Crystal; Space group; Case; Theory; Remark; Result
cadmium zinc oxide CdZnO2; P3m1, no. 156; under uniaxial strain of -1% in the [1-100] direction; PBEsol; -; average volume per atom 13.9 Å³ per atom
B2O9S2; C2, no. 5; +1.5% biaxial (001) strain at constant perpendicular cell length; rev-vdW-DF2; doubtful; direction-averaged hole mass m_h (harmonic mean) 2.870 m0
zirconium tantalum aluminum carbide Zr3Ta2AlC2; P3m1, no. 156; -; PET-OMat-S (machine-learned potential); -; "single-crystal elastic constant C44 33.79 GPa; Voigt-Reuss-Hill Poisson ratio ν_VRH 0.337; polycrystalline longitudinal elastic wave velocity v_l 4.843 km s⁻¹; aggregate shear-wave velocity V_S 2.399 km s⁻¹; Θ_D (elastic) 313.7 K"
Y-Ru-Ga compound Y4Ru4Ga; C2/m, no. 12; lattice parameters set to Y4Co4Ga values; r2SCAN; -; Θ_D (elastic) 258.5 K
Cs2NiO6Te; P-3m1, no. 164; 8 GPa; HSE06; -; volumetric strain -16.00 %
Nb-Ga compound Nb2Ga; I4/mmm, no. 139; -; r2SCAN; -; "single-crystal elastic constant C13 113.4 GPa; single-crystal elastic constant C33 276.4 GPa; single-crystal elastic constant C44 57.93 GPa; Voigt-Reuss-Hill Poisson ratio ν_VRH 0.325; polycrystalline longitudinal elastic wave velocity v_l 5.573 km s⁻¹; aggregate shear-wave velocity V_S 2.839 km s⁻¹"
lutetium scandium antimonide Lu3ScSb4; Pm-3m, no. 221; under uniaxial strain of -1.5% in the [111] direction; PBEsol; doubtful; k at 589 nm 2.202
C14H24Si2; C2/m, no. 12; 2 GPa; r²SCAN+rVV10; -; theoretical band gap 4.61 eV
Cu-Fe-Bi compound CuFeBi; P4/nmm, no. 129; under uniaxial strain of -0.8% in the [001] direction; PET-OMat-S (machine-learned potential); -; "elastic strain energy 0.143 meV per atom; tension-positive uniaxial stress -0.326 GPa"
Br2Cl4K2Mn; I4/mmm, no. 139; -; N12; -; net spin moment 0.33 μB/atom
AlB2N2As; P3m1; -; PET-MAD-S 1.6 (machine-learned potential); -; "isotropic shear modulus μ (Hill approximation) 106.6 GPa; Hill-averaged Young's modulus 268.5 GPa; single-crystal elastic constant C11 295.4 GPa; single-crystal elastic constant C12 154.2 GPa; single-crystal elastic constant C13 71.42 GPa; single-crystal elastic constant C33 500.4 GPa"
Co-Ag-Al compound Co4Ag3Al; Cm, no. 8; -; LDA (VWN); -; net spin moment 0.66 μB/atom
strontium lutetium bismuth oxide Sr2LuBiO6; C2/m, no. 12; -; PBEsol; -; "isotropic shear modulus μ (Hill approximation) 64.68 GPa; Hill-averaged Young's modulus 166.7 GPa; Voigt-Reuss-Hill Poisson ratio ν_VRH 0.288; polycrystalline longitudinal elastic wave velocity v_l 5.387 km s⁻¹; aggregate shear-wave velocity V_S 2.937 km s⁻¹"
Mo2Se3Te5W2; P3m1, no. 156; (0001) biaxial strain, ε = -4.5%; r²SCAN+rVV10; -; average electron effective mass 0.43 m0
Hf-Pb compound Hf2Pb; I4/mcm, no. 140; -; HSE06; -; average volume per atom 22.8 Å³ per atom
Li-V-Pt-Hg compound LiVPtHg; F-43m, no. 216; -; r2SCAN; -; "single-crystal elastic constant C44 60.26 GPa; Voigt-Reuss-Hill Poisson ratio ν_VRH 0.399; polycrystalline longitudinal elastic wave velocity v_l 3.900 km s⁻¹; aggregate shear-wave velocity V_S 1.599 km s⁻¹; Θ_D (elastic) 217.9 K"
hexagonal NiO3Sr; -; -; r²SCAN+SOC; -; average electron effective mass 1.37 m0
HgZn7S7Se; P3m1; -; PET-MAD-S 1.6 (machine-learned potential); -; formation energy per atom -0.89 eV per atom
platinum silicide Pt2Si3; P63/mmc, no. 194; 4 GPa; LAK; -; average DOS within approximately ±0.2 eV of the Fermi level 0.236 states/eV per atom
Fe-Co-Pt compound FeCo4Pt; P6/mmm, no. 191; under +3% shear between [0001] and [11-20]; HSE06; -; "average DOS within approximately ±0.2 eV of the Fermi level 0.312 states/eV per atom; spin polarization P close to the Fermi level -31.40 %; largest on-site spin moment 3.336 Bohr magnetons"
Pt5PbP; P4/mmm; +2.4% biaxial strain in the (110) plane, other dimensions held; rVV10; -; average DOS within approximately ±0.2 eV of the Fermi level 0.368 states/eV per atom
manganese iron germanide MnFeGe2; P4/mmm, no. 123; lattice parameters set to MnFeSi2 values; PBEsol; -; net spin moment 0.11 μB/atom
K2Sc2Bi2S; I4/mmm; -; HSE06; doubtful: it includes the strain energy of another functional's geometry; formation energy per atom -1.11 eV per atom
Ti-Nb-Rh-Pb compound TiNbRh6Pb4; Cmmm, no. 65; -; PET-MAD-S 1.6 (machine-learned potential); doubtful: it relaxed to a cell whose proportions differ from the given one's by over 8%; softest optical mode frequency at q = 0 (negative if unstable) 22.24 cm⁻¹